Calculated properties

Crystal  Symmetry  System  Theory  Remark  Direction-averaged surface stress (tensile positive) [N/m]
shandite-type Ni3Sn2S2  R-3m  (10-11) surface, ending in half a plane of NiSn over S  DFT-r2SCAN  -  -0.3
Ta6S  P-1  (01-1) surface, ending in Ta over Ta and TaS  DFT-r2SCAN  -  1.1
Hf2Ti2N3 (31-1)  C2/m, No. 12  outermost layer Ti, subsurface Hf2N3  DFT-r2SCAN  -  3.5
GeF3 (210)  Fm-3m, No. 225  outermost layer F, subsurface F and Ge2F2  DFT-r2SCAN  -  0.7
GaTi3N2  P63/mmc  (10-10) surface, ending in 0.5 Ga (out of GaTi) over Ti (out of TiN), N (out of TiN), Ga0.5Ti (out of GaTi) and TiN  DFT-r2SCAN  -  1.9
Pt3Ge  C2/m  (001) surface, ending in half a plane of Pt over Ge  DFT-r2SCAN  -  1.7
K3Os(SO2)(CN)4·H2O (100)  P-1, No. 2  outermost layer a half-occupied layer of K, subsurface H  r²SCAN+rVV10  -  0.1
Ti2In2N (10-14)  R-3m, No. 166  outermost layer TiIn, subsurface N  DFT-r2SCAN  -  1.8
Eu3Al2P4 (101)  C2/c, No. 15  outermost layer Al, subsurface P  DFT-r2SCAN  -  0.2
Mg2ZrO4 (100)  C2/m, No. 12  outermost layer O, subsurface Mg  DFT-r2SCAN  -  0.1
Sr2MgReO6 (20-1)  C2/m, No. 12  outermost layer a half-occupied layer of Mg, subsurface SrO2  DFT-r2SCAN  -  -0.9
PrMoO4Br (010)  P-1, No. 2  outermost layer O, subsurface Br  DFT-r2SCAN  4f levels left out  0.5
BaMg2Ge2  I4/mmm  (101) surface, ending in half a plane of Ba over Mg  DFT-r2SCAN  -  0.5
zinc phosphorus triselenide (Zn2P2Se6)  R-3, No. 148  (10-11) facet, outermost layer Se, subsurface Zn  r²SCAN+rVV10  -  0.4
Sr3Ru4Ga4 (110)  I-43m, No. 217  outermost layer a half-occupied layer of Sr, subsurface Ga  DFT-r2SCAN  -  0.9
Zr3Pt4 (11-20)  R-3, No. 148  outermost layer a half-occupied layer of Pt, subsurface Zr  DFT-r2SCAN  -  1.6